Computed values

With rev-vdW-DF2, we obtain for adsorbed PF3 on the Co/Si-terminated (110) surface of CoSi2 (1.21 nm² cell) (remark: at best metastable in rev-vdW-DF2; a forced packing, past saturation) a work function (6.6 per nm²) of 5.69 eV and a mean Bader charge per adsorbate (6.6 per nm²) of -0.21 e.
With rev-vdW-DF2, we obtain for Ir adatoms on Ir(211) (1.09 nm² cell) (remark: lies above a mixture of thinner and denser layers in rev-vdW-DF2) a work function (3.7 per nm²) of 5.44 eV, a mean Bader charge per adsorbate (3.7 per nm²) of -0.08 e, a work function (9.1 per nm²) of 5.44 eV, a mean Bader charge per adsorbate (9.1 per nm²) of -0.05 e, a work function (12.8 per nm²) of 5.46 eV and a mean Bader charge per adsorbate (12.8 per nm²) of -0.04 e.
With rev-vdW-DF2, we obtain for a CN adlayer on the Si-terminated IrSi(011) surface (axes b < a < c) (1.57 nm² cell) (remark: the surface itself rearranges; lies above a mixture of thinner and denser layers in rev-vdW-DF2) a work function (8.9 per nm²) of 7.75 eV and a mean Bader charge per adsorbate (8.9 per nm²) of -0.74 e.
With r2SCAN+rVV10, we obtain for a pseudomorphic Re film on monolayer WSe2 (1 monolayer) (remark: a form with a torn or sheared substrate is lower) a work function of 5.37 eV, a shortest distance from the first layer to substrate Se of 2.48 Å, a Bader charge per atom of the first layer of 0.26 e, a magnitude of the top layer's Hirshfeld spin moment per atom of 1.48 μB and a top layer's d-band centre relative to the Fermi level of -0.72 eV.
With rev-vdW-DF2, we obtain for a layer of Si adatoms on the Si-terminated (111) surface of NiSi2 (1.15 nm² cell) (remark: at best metastable in rev-vdW-DF2) a work function (16.5 per nm²) of 4.76 eV and a mean Bader charge per adsorbate (16.5 per nm²) of 0.04 e.
With rev-vdW-DF2, we obtain for adsorbed NH3 on the Ni/Si-terminated (111) surface of NiSi (1.16 nm² cell) (remark: at best metastable in rev-vdW-DF2) a work function (3.5 per nm²) of 2.31 eV, a mean Bader charge per adsorbate (3.5 per nm²) of -0.05 e, a work function (4.3 per nm²) of 2.20 eV, a mean Bader charge per adsorbate (4.3 per nm²) of -0.07 e, a work function (5.2 per nm²) of 2.32 eV and a mean Bader charge per adsorbate (5.2 per nm²) of -0.09 e.
With rev-vdW-DF2, we obtain for an adlayer of atomic C on Al-terminated Al3Ta(110) (1.4 nm² cell) (remark: the surface itself rearranges) a work function (9.3 per nm²) of 3.86 eV and a work function (10.0 per nm²) of 4.34 eV.
Calculations on I-covered NiAl(110) at a coverage of 4.3 I atoms/nm², starting from the clean surface (0.92 nm² cell) with RPBE//r2SCAN+rVV10 (remark: r2SCAN+rVV10 missed its lab check on level shifts) yield a work function of 3.91 eV and a change in work function from the unmodified surface of -0.71 eV.
With rev-vdW-DF2, we obtain for single Au atom on freestanding pristine monolayer 1H-NbS2 (where it lands, in a periodic sheet of 48 atoms) a work function (on the atom's side) of 5.84 eV.
Calculations on a suspended 1.18 nm diameter [111]-oriented nanowire of PtAl (P2_13, No. 198) (64 atoms per repeat, as Al32Pt32) with r2SCAN meta-GGA (remark: this method missed its lab check on elements' work functions) yield a work function of 4.68 eV.
Calculations on a free-standing 1.77 nm thick (111) film of RuSi (Pm-3m) (21 atomic layers, both faces Si-terminated) with r2SCAN meta-GGA (remark: this method missed its lab check on elements' work functions) yield a work function of 5.05 eV.
With rev-vdW-DF2, we obtain for N/TaSi2(10-12) adlayer system with atomic N on the Si termination (1.53 nm² cell) a work function (0.7 per nm²) of 4.92 eV, a mean Bader charge per adsorbate (0.7 per nm²) of -1.70 e, a work function (2.0 per nm²) of 4.90 eV and a mean Bader charge per adsorbate (2.0 per nm²) of -1.71 e.
Calculations on a substrate-free layer, 0.27 nm thick, parallel to the (110) plane of Rh (Fm-3m, No. 225) (2 atomic layers) with PBEsol on rescaled r2SCAN geometries (remark: this method missed its lab check on elements' work functions) yield a work function of 5.18 eV.
Calculations on an adlayer of atomic Al on Al-terminated γ-TiAl(110) (1.37 nm² cell) with rev-vdW-DF2 (remark: lies above a mixture of thinner and denser layers in rev-vdW-DF2) yield a work function (13.1 per nm²) of 4.42 eV, a mean Bader charge per adsorbate (13.1 per nm²) of -0.04 e, a work function (15.3 per nm²) of 4.40 eV and a mean Bader charge per adsorbate (15.3 per nm²) of -0.04 e.
With r2SCAN meta-GGA, we obtain for a suspended 0.87 nm diameter [0001]-oriented nanowire of WC (P-6m2, No. 187) (16 atoms per repeat, as W8C8) (remark: this method missed its lab check on elements' work functions; magnetic here, unlike the bulk, perhaps spuriously) a work function of 4.84 eV.
Calculations on a pseudomorphic Al overlayer on Mg(0001) (1 monolayer) with r2SCAN+rVV10 yield a work function of 4.30 eV, a shortest distance from the first layer to substrate Mg of 2.98 Å and a magnitude of the top layer's Hirshfeld spin moment per atom of 0.00 μB.
With r2SCAN+rVV10, we obtain for an epitaxial Cu film lattice-matched in plane to the bare ZrN(100) substrate (2 monolayers) a work function of 4.11 eV, a shortest distance from the first layer to substrate N of 2.05 Å, a Bader charge per atom of the first layer of -0.09 e, a magnitude of the top layer's Hirshfeld spin moment per atom of 0.00 μB and a top layer's d-band centre relative to the Fermi level of -2.33 eV.
Calculations on initially bare Al(111), after adsorbing 14.5 Cl per nm² (0.83 nm² cell) with rev-vdW-DF2//r2SCAN+rVV10 (remark: a rebuilt layer, which a real surface needn't reach; r2SCAN+rVV10 missed its lab check on level shifts) yield a work function of 5.81 eV and a change in work function from the unmodified surface of 1.57 eV.
Calculations on a SiF adlayer on the Si-terminated PtSi(011) surface (axes b < a < c) (1.58 nm² cell) with rev-vdW-DF2 yield a work function (10.1 per nm²) of 6.52 eV, a mean Bader charge per adsorbate (10.1 per nm²) of 0.20 e, a work function (11.4 per nm²) of 6.21 eV, a mean Bader charge per adsorbate (11.4 per nm²) of 0.22 e, a work function (12.0 per nm²) of 6.32 eV and a mean Bader charge per adsorbate (12.0 per nm²) of 0.20 e.
Calculations on CH3C overlayer on W(110) (1.14 nm² cell) with rev-vdW-DF2 (remark: the surface itself rearranges; at best metastable in rev-vdW-DF2; a forced packing, past saturation) yield a work function (12.3 per nm²) of 3.38 eV and a mean Bader charge per adsorbate (12.3 per nm²) of -0.75 e.
Calculations on an adlayer of atomic Al on Al-terminated Al3Ti(110) (1.4 nm² cell) with rev-vdW-DF2 yield a work function (0.7 per nm²) of 4.36 eV, a mean Bader charge per adsorbate (0.7 per nm²) of 0.03 e, a work function (2.1 per nm²) of 4.30 eV, a mean Bader charge per adsorbate (2.1 per nm²) of -0.03 e, a work function (4.3 per nm²) of 4.43 eV and a mean Bader charge per adsorbate (4.3 per nm²) of -0.01 e.
With RPBE on rescaled PBEsol geometries, we obtain for a substrate-free layer, 0.42 nm thick, parallel to the (100) plane of CoAl (Pm-3m, No. 221) (3 atomic layers, both faces Al-terminated) (remark: this method missed its lab check on elements' work functions) a work function of 3.83 eV.
Calculations on an adlayer of WCp on Si-terminated tetragonal WSi2(112) (1.66 nm² cell) with rev-vdW-DF2 yield a work function (2.4 per nm²) of 3.54 eV, a mean Bader charge per adsorbate (2.4 per nm²) of 0.13 e, a work function (3.0 per nm²) of 3.54 eV, a mean Bader charge per adsorbate (3.0 per nm²) of 0.10 e, a work function (3.6 per nm²) of 3.50 eV and a mean Bader charge per adsorbate (3.6 per nm²) of 0.09 e.
With rev-vdW-DF2//r2SCAN+rVV10, we obtain for the clean Pt(110) surface after uptake of 6.9 Cl atoms/nm² (0.87 nm² cell) (remark: its electronic state is in doubt; r2SCAN+rVV10 missed its lab check on level shifts; r2SCAN+rVV10's magnetism here may be an artefact) a work function of 6.29 eV and a change in work function from the unmodified surface of 0.72 eV.